Calculated properties

Calculations on tetragonal Be2BaN2 in #140 with r2SCAN yield an electron effective mass m* of 0.48 m_e.
With r2SCAN+rVV10, we obtain for α-HfNI an electron effective mass m* of 0.45 m_e.
With r2SCAN+D4, we obtain for orthorhombic ScOCl in #59 an electron effective mass m* of 2.03 m_e.
Calculations on monoclinic NaSbO2 in #15 with r2SCAN yield an electron effective mass m* of 0.52 m_e.
With r2SCAN+rVV10, we obtain for LaMgAsI2 in P3m1 an electron effective mass m* of 0.90 m_e.
With r2SCAN, we obtain for rhombohedral CdCN2 in #166 an electron effective mass m* of 0.70 m_e.
With r2SCAN+rVV10, we obtain for orthorhombic TiGeTe4 in #36 an electron effective mass m* of 0.63 m_e.
With r2SCAN+D4, we obtain for orthorhombic BiCl3 in #71 an electron effective mass m* of 0.24 m_e.
Calculations on orthorhombic Zn3HgSe4 in #25 with r2SCAN yield an electron effective mass m* of 0.10 m_e.
With r2SCAN+rVV10, we obtain for orthorhombic AlCdSbSe in #31 an electron effective mass m* of 0.12 m_e.
With r2SCAN+rVV10, we obtain for Pb2HgO2Cl2 in C2/m an electron effective mass m* of 0.53 m_e.
With r2SCAN, we obtain for rhombohedral RhKO2 in #166 an electron effective mass m* of 1.26 m_e.
With r2SCAN, we obtain for double perovskite WMgSr2O6 in #87 an electron effective mass m* of 1.31 m_e.
With r2SCAN, we obtain for tetragonal La2O2Te in #139 an electron effective mass m* of 1.83 m_e.
With r2SCAN, we obtain for YAgSe2 in P3m1 an electron effective mass m* of 0.91 m_e.
Calculations on orthorhombic Ga2ZnO4 in #74 with r2SCAN yield an electron effective mass m* of 0.26 m_e.